At the r2SCAN meta-GGA level, orthorhombic Cs₂Al₂Si₃O₁₀ (space group Fdd2) shows a largest component of the Pockels tensor of 0.86 pm/V, a largest product of the cubed refractive index and the Pockels coefficient of 3.25 pm/V and a highest n³r normalized by the relative permittivity in the field direction of 0.51 pm/V.
According to r2SCAN meta-GGA, monoclinic ordered Sc₀.₂₅Ga₀.₇₅N (space group Cm) has a largest component of the Pockels tensor of 1.70 pm/V, a largest product of the cubed refractive index and the Pockels coefficient of 23.6 pm/V and a highest n³r normalized by the relative permittivity in the field direction of 2.18 pm/V.
According to r2SCAN meta-GGA, TlBe2(BO3)F2 (space group R32) has a largest component of the Pockels tensor of 0.57 pm/V, a largest product of the cubed refractive index and the Pockels coefficient of 2.56 pm/V and a highest n³r normalized by the relative permittivity in the field direction of 0.22 pm/V.
According to r2SCAN meta-GGA, Sr2CaWN4 (space group Pmn21) has a largest component of the Pockels tensor of 3.64 pm/V, a largest product of the cubed refractive index and the Pockels coefficient of 37.0 pm/V and a highest n³r normalized by the relative permittivity in the field direction of 3.24 pm/V.
According to r2SCAN and r2SCAN+rVV10, monoclinic InGaTe₃ (space group Cc) has a largest component of the Pockels tensor of 14.7 pm/V, a largest product of the cubed refractive index and the Pockels coefficient of 477 pm/V and a highest n³r normalized by the relative permittivity in the field direction of 31.1 pm/V.
At the r2SCAN meta-GGA level, hexagonal LiIO₃ shows a largest component of the Pockels tensor of 8.30 pm/V, a largest product of the cubed refractive index and the Pockels coefficient of 49.5 pm/V and a highest n³r normalized by the relative permittivity in the field direction of 7.31 pm/V.
At the r2SCAN meta-GGA level, monoclinic GeSiON₂ (space group P2₁) shows a largest component of the Pockels tensor of 1.03 pm/V, a largest product of the cubed refractive index and the Pockels coefficient of 6.80 pm/V and a highest n³r normalized by the relative permittivity in the field direction of 0.98 pm/V.
According to r2SCAN meta-GGA, ZnBeS2 (space group Pna21) has a largest component of the Pockels tensor of 0.87 pm/V, a largest product of the cubed refractive index and the Pockels coefficient of 10.6 pm/V and a highest n³r normalized by the relative permittivity in the field direction of 1.28 pm/V.
According to r2SCAN meta-GGA, tetragonal InPS₄ (space group I4̄) has a largest component of the Pockels tensor of 6.56 pm/V, a largest product of the cubed refractive index and the Pockels coefficient of 75.7 pm/V and a highest n³r normalized by the relative permittivity in the field direction of 9.25 pm/V.
At the r2SCAN and r2SCAN+rVV10 level, tetragonal BaLa₂Se₄ (space group I4̄2d) shows a largest component of the Pockels tensor of 1.16 pm/V, a largest product of the cubed refractive index and the Pockels coefficient of 23.5 pm/V and a highest n³r normalized by the relative permittivity in the field direction of 1.15 pm/V.
According to r2SCAN meta-GGA, rhombohedral Mg₂GaVO₆ (space group R3) has a largest component of the Pockels tensor of 25.0 pm/V, a largest product of the cubed refractive index and the Pockels coefficient of 241 pm/V and a highest n³r normalized by the relative permittivity in the field direction of 9.08 pm/V.
According to r2SCAN and r2SCAN+rVV10, tetragonal Ba₄Bi₂O (space group I4mm) has a largest component of the Pockels tensor of 4.88 pm/V, a largest product of the cubed refractive index and the Pockels coefficient of 119 pm/V and a highest n³r normalized by the relative permittivity in the field direction of 6.45 pm/V.